{"compound": "Ga3 Hf4 Lu2 N3", "space_group": "Cmcm", "method": "r²SCAN", "bulk elastic modulus [GPa]": 144}
{"compound": "Ge2 Ni9 Si1", "space_group": "P3̄m1", "method": "r²SCAN", "net magnetic moment μ [Bohr magnetons per atom]": 0.0}
{"compound": "In₀.₅Ga₀.₅As₀.₅P₀.₅–In₀.₂₅Al₀.₇₅As₀.₃₇₅P₀.₆₂₅ heterointerface, (001) orientation, at the in-plane lattice constant of GaAs", "method": "HSE06 with spin–orbit coupling", "ΔE_c (In₀.₂₅Al₀.₇₅As₀.₃₇₅P₀.₆₂₅ relative to In₀.₅Ga₀.₅As₀.₅P₀.₅) [eV]": 0.137, "ΔE_v (In₀.₅Ga₀.₅As₀.₅P₀.₅ relative to In₀.₂₅Al₀.₇₅As₀.₃₇₅P₀.₆₂₅) [eV]": 0.527, "calculated bandgap of In₀.₅Ga₀.₅As₀.₅P₀.₅ [eV]": 1.32, "calculated bandgap of In₀.₂₅Al₀.₇₅As₀.₃₇₅P₀.₆₂₅ [eV]": 1.98}
{"compound": "SrPd₂(100) deposited on CaZrO₃(010), fit 2", "method": "r2SCAN+rVV10", "remark": "this method failed a lab check: work of separation", "separation work [J m⁻²]": 1.44}